DFT results

| Formula | Case | Functional | Remark | Number of broken bonds remaining in the slab |
|---|---|---|---|---|
| pristine tungsten (100) surface | one impact of a neutral 8 eV He atom, incident along the normal, on a line that passes 1.08 Å from W at the top and 1.44 Å from W 1.5 Å below the top, slab at 0 K | r2SCAN molecular dynamics | not checked against measurements; one trajectory, not a mean | 0.00 |